Simulation summary

Within DFT (LDA), C$_2$H$_2$N$_6$O$_4$ (#14) (at 4 gigapascals) (remark: doubtful) is found to have a m$_h$* (harmonic average over directions) of 5.403 m_0.
Be$_2$Si$_2$P$_3$As (#5) was studied in DFT (LDA), where its m$_h$* (harmonic average over directions) equals 0.281 m_0.
SnHf$_2$S$_2$Se$_4$ (#156) (at 1 gigapascals) was studied in GLLB-SC, where its m$_h$* (harmonic average over directions) equals 0.312 m_0.
Mg$_3$Hg$_2$Se$_3$Te$_2$ (#8) was studied in DFT (r2SCAN) (remark: doubtful), where its m$_h$* (harmonic average over directions) equals 0.499 m_0.
mercury zinc sulfide (HgZn$_4$S$_5$) (#82) was studied in optB88-vdW, where its m$_h$* (harmonic average over directions) equals 0.322 m_0.
Mg$_8$SeTe$_7$ (#25) (+1.5% [010] uniaxial strain) was studied in DFT (LDA), where its m$_h$* (harmonic average over directions) equals 0.383 m_0.
Within N12, dimorphite (As$_4$S$_3$) (at 2 gigapascals) is found to have a m$_h$* (harmonic average over directions) of 0.939 m_0.
Within SCAN, Sc$_2$Sr$_3$O$_5$Te (#123) is found to have a m$_h$* (harmonic average over directions) of 0.651 m_0.
Within DFT (r2SCAN), ZrLiNO (#59) (remark: doubtful) is found to have a m$_h$* (harmonic average over directions) of 0.460 m_0.
Within DFT-PBEsol, cesium cadmium sulfide (Cs$_2$CdS$_2$) (#72) (remark: doubtful) is found to have a m$_h$* (harmonic average over directions) of 1.755 m_0.
Within DFT-PBEsol, Y2SeH4 (R-3m) is found to have a m$_h$* (harmonic average over directions) of 0.096 m_0.
Within rVV10, C$_{10}$H$_8$I$_2$N$_2$Pt (#15) (at 4 gigapascals) (remark: doubtful) is found to have a m$_h$* (harmonic average over directions) of 2.098 m_0.
BaTl2Se2O8 (R-3m) was studied in DFT (LDA) (remark: doubtful), where its m$_h$* (harmonic average over directions) equals 2.522 m_0.
Within rVV10, C$_9$H$_7$N$_5$ (#2) (at 3 gigapascals) (remark: doubtful) is found to have a m$_h$* (harmonic average over directions) of 2.939 m_0.
Cs4Ca4AsPSb2 (Aem2) was studied in DFT-PBEsol, where its m$_h$* (harmonic average over directions) equals 2.581 m_0 and its energy relative to the I4mm ordering equals -3.640 meV/atom.
GeO2 (C2/m) (+1% uniaxial strain along [001]) was studied in DFT (r2SCAN) (remark: doubtful), where its m$_h$* (harmonic average over directions) equals 3.840 m_0.
C$_3$H$_5$N$_3$O$_8$ (#36) (at 2 gigapascals) was studied in HSE06+D3(BJ) (remark: doubtful), where its m$_h$* (harmonic average over directions) equals 4.266 m_0.
Within WC, beta-CuCNS (#186) (-2.4% [1-100] uniaxial strain) is found to have a m$_h$* (harmonic average over directions) of 0.750 m_0 and a strain energy of 1.327 meV/atom.
indium gallium phosphide (InGa$_6$P$_7$) (#146) was studied in DFT (r2SCAN), where its m$_h$* (harmonic average over directions) equals 0.222 m_0.
Within DFT (r2SCAN), sodium lanthanum yttrium selenide (Na$_2$LaYSe$_4$) (#10) is found to have a m$_h$* (harmonic average over directions) of 0.676 m_0.
Zn$_3$Pb$_2$S$_2$Se$_3$ (#44) was studied in hybrid DFT (HSE06) (remark: doubtful), where its m$_h$* (harmonic average over directions) equals 0.531 m_0.
Cd$_5$OTe$_4$ (#119) (-3.6% [001] uniaxial strain) was studied in DFT-PBEsol, where its m$_h$* (harmonic average over directions) equals 0.772 m_0, its strain energy equals 2.967 meV/atom and its uniaxial stress (+ tensile, − compressive) equals -0.892 GPa.
Within hybrid DFT (HSE06), Ta$_2$Li$_2$SeO$_3$ (#156) (remark: doubtful) is found to have a m$_h$* (harmonic average over directions) of 0.698 m_0.
Within SCAN, Cs$_2$GeClBr$_3$ (#71) (under biaxial strain of -2% in the (001) plane) is found to have a m$_h$* (harmonic average over directions) of 0.166 m_0.
Li2GeBr4 (I4/mmm) was studied in r²SCAN+rVV10, where its m$_h$* (harmonic average over directions) equals 0.147 m_0.
Within DFT (r2SCAN), delafossite GaCuO$_2$ (#166) (+1.5% strain along the [11-20] axis, no transverse cell relaxation) (remark: doubtful) is found to have a m$_h$* (harmonic average over directions) of 1.645 m_0.
corundum-type In2O3 (R-3c) (+4.5% shear strain between [1-100] and [11-20]) was studied in hybrid DFT (HSE06) (remark: doubtful), where its m$_h$* (harmonic average over directions) equals 1.485 m_0.
PbSb$_2$O$_6$ (#162) was studied in LAK, where its m$_h$* (harmonic average over directions) equals 0.704 m_0.
C$_{10}$H$_8$I$_2$F$_2$N$_2$Pt (#2) (at 0.5 gigapascals) was studied in DFT (LDA) (remark: doubtful), where its m$_h$* (harmonic average over directions) equals 2.247 m_0.
Within vdW-DF-C09, Cd2Pb2SSe2Te (Amm2) is found to have a m$_h$* (harmonic average over directions) of 0.574 m_0.
Within DFT (LDA), strontium titanium oxide (Sr$_3$Ti$_2$O$_7$) (#44) (same cell size and shape as Ca$_3$Ti$_2$O$_7$) is found to have a m$_h$* (harmonic average over directions) of 1.311 m_0.
Within LAK, AlGa$_2$B$_2$N$_5$ (#160) (at 6 gigapascals) is found to have a m$_h$* (harmonic average over directions) of 0.731 m_0.